crystal & space group & system & method & remark & result \\
\hline
ordered AlSb$_{0.125}$As$_{0.875}$ & #216 & Al-site Ir, ordered alloy, 16e site, 3 As + 1 Sb neighbours at a mean 2.49 Å & HSE06 & - & d$_{min}$(Ir–As), q = +2 2.38 Å; Δr(Ir) from the lattice site, q = +2 0.07 Å; d$_{min}$(Ir–As), q = +1 2.39 Å; Δr(Ir) from the lattice site, q = +1 0.10 Å; d$_{min}$(Ir–As), q = 0 2.39 Å; Δr(Ir) from the lattice site, q = 0 0.24 Å \\
InN(10-10) clean surface & - & neutral Zn atom on In's site, in-plane supercell area 1.61 nm² & r2SCAN+rVV10 & - & Bader charge of the Zn atom in the top atomic layer 1.08 e; Bader atomic charge of Zn in layer 2 1.15 e; net Bader charge on the Zn atom in the third atomic layer 1.11 e; Bader charge of Zn in layer 4 1.13 e; Bader charge of Zn in the sixth atomic layer 1.13 e \\
near-surface diffusion of atomic H into the Mo(111) slab & - & weakest-bound H, 9.7/nm² coverage (5 per cell), rest still adsorbed on the surface, transfer from the most stable site 0–2.15 Å deep to the most stable site 2.15–4.3 Å deep, no tunneling correction & rev-vdW-DF2 + harmonic transition-state theory & not checked against measurements & log₁₀ rate constant (s⁻¹) at 200 °C 11.4; log₁₀ rate constant (s⁻¹) at 300 °C 11.8; log₁₀ rate constant (s⁻¹) at 400 °C 12.0 \\
SiH$_{3}$SiHSiH$_{3}$–H bond-breaking step Si$_{3}$H$_{8}$* → SiH$_{3}$SiHSiH$_{3}$* + H* on Si-terminated t-WSi$_{2}$(112) with 4.0 N(CH$_{3}$)$_{2}$ nm⁻² preadsorbed & - & slab cell with a surface area of 1.24 nm² & r2SCAN+rVV10//rev-vdW-DF2 & not checked against measurements & reaction energy E$_{rxn}$, non-interacting separate adsorbates -0.43 eV \\
TiSi2 & Fddd & interstitial S, another low site, S takes a site of Si and pushes that atom out, S next to 5 Ti and 7 Si, host Si displaced off the lattice sites, 0.06 Å from the nearest ideal Si site & r²SCAN & - & smallest ħω of the three localized S modes in a rigid host lattice 28 meV; second-lowest of the three local vibrational mode energies of S (host atoms fixed) 30 meV; energy of the highest of the three local vibrational modes of S in a frozen host lattice 36 meV \\
α-cristobalite SiO2(101) with 4.9 single silanols per nm² & - & reaction B-O-H* + AlMe3 → B-O-AlMe2* + CH4 (next cycle's ligand exchange; following O-H* + BCl3 → O-BCl2* + HCl and then O-BCl2* + H2O → O-BCl(OH)* + HCl and then O-BCl(OH)* + H2O → O-B(OH)2* + HCl; the grafted B is bonded to one O of the surface), 1.63 nm² cell & HSE06-D3(BJ)//r2SCAN+rVV10 & not checked against measurements & binding energy of the reactant to the surface (negative if bound) -1.12 eV \\
HfO$_{2}$ on SiO$_{2}$ (both amorphous) & - & O atom (bonded to 1 Si at 1.61 Å and 1 Hf at 1.99 Å with an angle of 133°; 3.3 Å from the defect's centre; 0.7 Å into the amorphous SiO2 from the interface) at interstitial H (charge -1; 2.3 Å into the amorphous SiO2 from the interface) in a stack & HSE06 ΔSCF & atoms' shifts narrowly missed their lab check; one small model of the interface; includes this model's interface dipole & O 1s binding energy shift relative to the average inside the defect-free amorphous HfO$_{2}$ -0.40 eV \\
OH adsorbed on Ir(111) precovered with 1.9 hfac per nm² & - & 1.61 nm² cell, hfac: hexafluoroacetylacetonate & RPBE//rev-vdW-DF2 & the same calculation in rev-vdW-DF2 missed its lab check on clean surfaces; the layer rearranges into a higher form than its reference, and a lower one may exist; the clean surface's cell may differ in width & ΔE$_{ads}$ relative to the clean surface (positive = weaker adsorption) 0.25 eV \\
rock-salt MgO & - & Mg-site Ga paired with a H interstitial, charge +1, spin 1/2, about C4v symmetry, nucleus: Mg with 6 O at 1.93 to 2.12 Å, 2.97 Å from the atom with the most spin & HSE06 & this charge is never the stable one; the isotropic part lacks core polarization & principal value of A(²⁵Mg) with the lowest magnitude -8.03 MHz; intermediate-magnitude principal value of the ²⁵Mg hyperfine tensor -8.03 MHz; largest-magnitude principal value of the ²⁵Mg hyperfine tensor -10.2 MHz \\
the gas-phase abstraction Ru(cymene)(chd) + OH → Ru(cyclo[CH2CHCHCHCHCH])(cymene) + H2O & - & chd: 1,3-cyclohexadiene, cymene: p-cymene & r2SCAN-D4//ωB97X-D3(BJ) & the same calculation in ωB97M-V missed its lab check on transition metals' reaction enthalpies & ΔH of reaction at 298 K -134.5 kJ mol⁻¹ \\
a-In–Ga–Zn–O with cation ratio In:Ga:Zn = 2:3:1 & - & Ga atom (bonded to 5 O; 2.57 Å from the defect) at an O vacancy (charge +2; the missing O was bonded to 2 In and 2 Ga; nearest metals Ga at 2.4 Å, In at 2.5 Å, Ga at 2.6 Å, In at 2.9 Å and In at 3.6 Å) & LAK on r2SCAN geometries & such values missed their lab check; a learned potential made the glass & nuclear quadrupole coupling constant C_Q of ⁷¹Ga 23.1 MHz \\
RhSi & #62 & vacancy-mediated migration of Sn, Si sublattice, paired with V_Si, lattice parameters b < a < c & r²SCAN & - & QTAIM (Bader) net atomic charge of Sn at the saddle point 0.72 e; magnetic moment of Sn at the transition state 0 Bohr magnetons; defect relaxation volume in the saddle-point configuration 7.2 Å³; shortest Sn–Rh separation in the transition-state geometry 2.57 Å; shortest Sn–Si separation in the transition-state geometry 2.71 Å \\